| Compound | Symmetry | System | Method | Remark | Result | expt. |
|---|---|---|---|---|---|---|
| SrAlSi | P$\bar{6}$m2 | substitutional Cd impurity at the Al site (Cd$_{\mathrm{Al}}$), 1 out of 8 | DFT (PBEsol) | - | substitution energy E$_{sub}$ 0.1 eV | - |
| ordered Ta$_{0.5}$Nb$_{0.5}$C | C2/m | (010) facet, film 4.7 angstroms in thickness | PET-OMat-S (machine-learned potential) | - | γ$_{surf}$ 3.0 J m⁻² | - |
| WMoS$_{2}$Se$_{2}$ | Cm | ultrathin sheet, 3-layer slab | DFT (r2SCAN) | - | E$_{vac}$ − E$_{VBM}$ 5.3 eV | - |
| Mg$_{2}$Cd$_{4}$Se$_{3}$Te$_{3}$ | P3m1 | - | DFT (PBEsol) | - | cell parameter a 4.419 angstrom; unit-cell parameter c 21.61 angstrom | - |
| Ca$_{2}$CuAl$_{7}$ | Cmm2 | substitutional Zn impurity at the Al site (Zn$_{\mathrm{Al}}$) (site 5 of 5), 1 out of 21 | DFT (PBEsol) | - | cell parameter a 5.822 angstrom; cell length b 5.822 angstrom; unit-cell parameter c 11.42 angstrom; ⟨d$_{NN}$⟩ (dopant site, 5-fold coordination) 2.585 angstrom; per-atom volume change ΔV/V$_{0}$ -0.730 % | - |
| Ti$_{4}$Co$_{4}$Sb$_{3}$As | P$\bar{4}$3m | - | DFT (PBE) | doubtful | low-frequency dielectric constant 32 | - |
| PtFeCo$_{6}$ | Fm$\bar{3}$m | - | DFT (PBEsol) | - | formation enthalpy 0.0 eV per atom | - |
| MgCd$_{2}$ZnS$_{4}$ | Cm | - | HSE06@PBE | - | theoretical E$_{g}$ 2.7 eV | - |
| VS | Pnma | (100) surface, 5.8 Å film | DFT (PBEsol) | - | E$_{vac}$ − E$_{CBM}$ 4.8 eV | - |
| HfSn3O8 | Pmmm | neutral Sn vacancy (site 3 of 3), 24-atom cell | DFT (LDA) | - | net spin magnetization integrated over the cell 3.959 μB; highest spin magnetic moment among all atomic sites 0.373 μB | - |
| TaZr$_{3}$Si$_{4}$ | Pm | - | DFT (r2SCAN) | doubtful: it includes the strain energy of another functional's geometry | formation enthalpy -0.8 eV per atom | - |
| FeMo$_{3}$ | Fm$\bar{3}$m | - | EAM (force field) | - | incompressibility 206 GPa | - |
| 6H-SiC | P63mc | As substituting for C (site 1 of 3), 1 in 24 | DFT (PBEsol) | - | substitution energy E$_{sub}$ 3.8 eV | - |
| W$_{2}$ReMoS$_{7}$Se | Pm | - | PBE+D3(BJ) | - | atomic volume 18 Å^3/atom | - |
| ordered Ta$_{0.5}$Nb$_{0.5}$N | Imm2 | (100) facet, film 5.9 angstroms in thickness | rev-vdW-DF2 | - | theoretical E$_{g}$ 0.0 eV | - |
| Au2Ag | P-3m1 | (0001) surface, 14.1 Å film | PBEsol+D3(BJ) | - | theoretical E$_{g}$ 0.0 eV | - |
| Co$_{3}$Al$_{8}$ | C2/m | (100) facet, film 12.1 angstroms in thickness | DFT (r2SCAN) | - | work function 4.1 eV | - |
| YSc$_{2}$InN$_{4}$ | I$\bar{4}$m2 | (100) facet, film 9.3 angstroms in thickness | DFT (PBEsol) | - | γ$_{surf}$ 1.0 J m⁻² | - |
| stishovite (SiO2) | P42/mnm | (100) surface, 12.6 Å film | non-SCC DFTB (tight binding) | - | γ$_{surf}$ 0.9 J m⁻² | SiO2 (amorphous): mean surface energy 0.27 J/m² (surface enthalpy) |
| TaNb2C3 | Immm | (010) surface, 6.7 Å film | DFT (PBEsol) | - | γ$_{surf}$ 1.8 J m⁻² | - |
| Hf2SnS6 | - | neutral Sn-on-S antisite (next to 2 Hf and 1 Sn) in a sheet, 27-atom cell | DFT (PBEsol) | doubtful: the k-points may have missed a band edge, or a crossing of bands | E$_{vac}$ − E$_{CBM}$ 5.3 eV | - |
| HfZrV2H8 | R-3m | - | DFT (LDA) | doubtful: it includes the strain energy of another functional's geometry | formation enthalpy -0.6 eV per atom | - |
| ordered Sn$_{0.75}$Ge$_{0.25}$O$_{2}$ | R$\bar{3}$ | - | DFT (r2SCAN) | - | cell parameter a 7.011 angstrom; unit-cell parameter c 8.853 angstrom | - |
| Co$_{3}$Ir | Pm$\bar{3}$m | - | DFT (PBEsol) | - | incompressibility 227 GPa | - |